First-principles data

Task: estimate the HSE06 hybrid DFT result for a P substitutional on Se complexed with a Ta substitutional on W in 2H-tungsten diselenide (2H polytype, lattice fixed to experiment, defect charge 0, point group Cs).
Answer: interatomic distance d_P–W from the defect P, averaged over 2 adjacent W atoms 2.363 angstrom